First-principles data

formula & system & functional & remark & ⁶⁷Zn quadrupole coupling C_Q (eQV_zz/h) [MHz] \\
\hline
amorphous mixed oxide of indium, gallium and zinc in the atomic proportions 2:2:1 & Zn atom (bonded to 5 O at 1.93 to 2.30 Å), defect-free, quenched sample 8 & LAK on r²SCAN geometries & such values missed their lab check; a learned potential made the glass & -27.2 \\
amorphous mixed oxide of indium, gallium and zinc in the atomic proportions 1:3:6 & Zn atom (bonded to 4 O; 3.54 Å from the defect) at an O vacancy (charge 0; the missing O was bonded to 1 Ga and 3 Zn; nearest metals Zn at 1.5 Å, Zn at 1.6 Å, Zn at 1.9 Å, Ga at 2.6 Å and Zn at 3.1 Å) & LAK on r²SCAN geometries & such values missed their lab check; a learned potential made the glass; includes a lasting rearrangement of the glass & 16.0 \\